Calculated properties

[HSE06-D3(BJ)//r²SCAN+rVV10 with a ωB97M-V cluster correction] α-cristobalite SiO2(101) surface with 4.9 single silanols/nm², etch step (*O)Si(OH)3 + H3PO4(g) → *OH + Si(OH)3(OPO(OH)2)(g) (H3PO4 breaking the last Si-O back bond; once the site has reacted with 2 H2O), simulation cell of 1.63 nm² (remark: r2SCAN+rVV10 missed its lab check on barriers): activation energy from the adsorbed state = 1.93 eV, transition-state energy relative to the separated reactants = 0.57 eV
[HSE06-D3(BJ)//r²SCAN+rVV10] (2×1)-reconstructed Si(100) carrying one Br on every dimer atom, etch step (*Si)2(*SiBr)SiBr + H(g) → Si-H-Si, with the radical bridging the two atoms whose bond has parted (H• breaking the Si-Si back bond), surface area of 1.18 nm² per cell (remark: this method missed its lab check on barriers; semilocal DFT tends to lower or remove radicals' barriers; the saddle covers only a later part of the step): transition-state energy relative to the initial state of the path = 0.18 eV, transition-state energy relative to the separated reactants = -0.38 eV